formula & space group & case & method & remark & density of states within about 0.4 eV of the Fermi energy [states/eV per atom] \\
\hline
Ba2Bi & I4/mmm & Sn substituting for Bi, 1 in 10 & DFT (r2SCAN) & doubtful: the average over energy may be far from the value at the Fermi level itself, and can even change the other way & 0.449 \\